transition-state theory on HSE06-D3(BJ)//r²SCAN+rVV10 run on clean Si(001)-2×1, reaction Ge2H6(g) → Ge2H5* + H* (dissociative adsorption) at neighbouring atoms of two dimers in one row (bare Ge and bare Ge), 2.36 nm² cell (remark: r2SCAN+rVV10 missed its lab check on barriers) finished: lg(k/s⁻¹), adsorbed state → TS, at 800 °C = 10.0, lg(k/s⁻¹), adsorbed state → TS, at 1000 °C = 10.3
transition-state theory on rev-vdW-DF2//r²SCAN+rVV10 run on otherwise H-terminated Si(001)-(2×1), reaction B(CH3)3(g) → B(CH3)2* + CH3* (dissociative adsorption) at the two atoms of one dimer (bare Si and bare Si), A_cell = 2.36 nm² (remark: r2SCAN+rVV10 missed its lab check on barriers) finished: log10(kf/s⁻¹) at 800 °C starting from the adsorbed pre-reaction complex = 11.3, log10(kf/s⁻¹) at 1000 °C starting from the adsorbed pre-reaction complex = 11.4
transition-state theory on ωB97M-V//r²SCAN+rVV10 run on silanol-terminated SiO2(101) in the α-cristobalite structure, αOH = 4.9 OH/nm² (single silanols only), reaction O-WF5* + GeH4 → O-WHF4* + GeH3F (ligand swap with a co-reactant; following O-H* + WF6 → O-WF5* + HF; the grafted W is bonded to one O of the surface), in-plane supercell area 1.63 nm² (remark: not checked against measurements; the products lie above the transition state) finished: lg(k/s⁻¹), adsorbed state → TS, at 300 °C = -1.4, lg(k/s⁻¹), adsorbed state → TS, at 400 °C = 0.4
transition-state theory on HSE06-D3(BJ)//r²SCAN+rVV10 run on bare β-Si3N4(0001), reaction HfCl3* → HfCl2* + Cl* (further dissociation; following HfCl4 → HfCl3* + Cl*; the grafted Hf is bonded to three N of the surface), in-plane supercell area 1.50 nm² (remark: not checked against measurements) finished: common logarithm of the reaction rate constant over the barrier (s⁻¹) at T = 100 °C = 5.4, common logarithm of the reaction rate constant over the barrier (s⁻¹) at T = 200 °C = 6.9, common logarithm of the reaction rate constant over the barrier (s⁻¹) at T = 300 °C = 7.9, common logarithm of the reaction rate constant over the barrier (s⁻¹) at T = 400 °C = 8.6
transition-state theory on rev-vdW-DF2//r²SCAN+rVV10 run on 4H-SiC(0001), with one OH on each top Si atom, reaction O-H* + Hf(NMe2)4 → O-Hf(NMe2)3* + HNMe2 (first ligand exchange), 0.98 nm² cell (remark: r2SCAN+rVV10 missed its lab check on barriers; a barrierless path may exist; a lower path may exist; on the hexagonally stacked one of this polytype's two terraces) finished: lg(k/s⁻¹), adsorbed state → TS, at 100 °C = 11.1, lg(k/s⁻¹), adsorbed state → TS, at 200 °C = 11.5, lg(k/s⁻¹), adsorbed state → TS, at 300 °C = 11.7, lg(k/s⁻¹), adsorbed state → TS, at 400 °C = 11.9